Computed values

Formula & Symmetry & Functional & K0 [GPa] \\
\hline
Co16Ni8Au3 & P-3m1 & r2SCAN & 192 \\